Computed values

AuRhY₃ in P1̄, no. 2 by DFT-r2SCAN -> mean Bader charge (Y) 1.47 e, mean Bader charge (Rh) -2.32 e, mean Bader charge (Au) -2.08 e
PdSrAs in I4₁md, no. 109 by DFT-r2SCAN -> mean Bader charge (Sr) 1.43 e, mean Bader charge (Pd) -0.61 e, mean Bader charge (As) -0.82 e
SrCsSbSe₄ in P2₁/m, no. 11 by r²SCAN+rVV10 -> mean Bader charge (Cs) 0.82 e, mean Bader charge (Sr) 1.54 e, mean Bader charge (Sb) 1.17 e, mean Bader charge (Se) -0.88 e
GaMg₂Li in Fm3̄m, no. 225 by DFT-r2SCAN -> mean Bader charge (Li) 0.84 e, mean Bader charge (Mg) 1.41 e, mean Bader charge (Ga) -3.65 e
ScTi3Pd12 in P4/mmm by DFT-r2SCAN -> mean Bader charge (Sc) 1.66 e, mean Bader charge (Ti) 1.59 e, mean Bader charge (Pd) -0.53 e
Zn₄Cu₃Pt in Pmma, no. 51 by DFT-r2SCAN -> mean Bader charge (Pt) -1.02 e, mean Bader charge (Cu) -0.07 e, mean Bader charge (Zn) 0.31 e
ordered K₀.₇₅Na₀.₂₅H in Cmmm, no. 65 by DFT-r2SCAN -> mean Bader charge (K) 0.77 e, mean Bader charge (Na) 0.85 e, mean Bader charge (H) -0.79 e
Rh₂PtS₄ in Fd3̄m, no. 227 by DFT-r2SCAN -> mean Bader charge (Pt) 0.22 e, mean Bader charge (Rh) 0.58 e, mean Bader charge (S) -0.34 e
OsErB₄ in Pbam, no. 55 by DFT-r2SCAN -> mean Bader charge (Er) 1.75 e, mean Bader charge (Os) -0.08 e, mean Bader charge (B) -0.42 e
Be₂₂Re in Fd3̄m, no. 227 by DFT-r2SCAN -> mean Bader charge (Re) -10.47 e
MnPd9Sn2 in P4/mmm by DFT-r2SCAN -> mean Bader charge (Mn) 0.97 e, mean Bader charge (Pd) -0.30 e, mean Bader charge (Sn) 0.88 e
Hf4Ir7Si6 in Im-3m by DFT-r2SCAN -> mean Bader charge (Hf) 1.90 e, mean Bader charge (Ir) -1.51 e, mean Bader charge (Si) 0.49 e
Ga₄IrNi₂Sr in R3̄m, no. 166 by DFT-r2SCAN -> mean Bader charge (Sr) 1.34 e, mean Bader charge (Ni) -0.36 e, mean Bader charge (Ir) -1.13 e, mean Bader charge (Ga) 0.12 e
SnGe4Se5 in C2/m by DFT-r2SCAN -> mean Bader charge (Sn) 0.94 e, mean Bader charge (Ge) 0.72 e, mean Bader charge (Se) -0.76 e
Zn₅Co₂Zr₄ in P2/m, no. 10 by DFT-r2SCAN -> mean Bader charge (Zr) 1.34 e, mean Bader charge (Co) -1.26 e, mean Bader charge (Zn) -0.57 e
Au₈Ag₂Sc in C2/m, no. 12 by DFT-r2SCAN -> mean Bader charge (Sc) 1.73 e, mean Bader charge (Ag) 0.25 e, mean Bader charge (Au) -0.28 e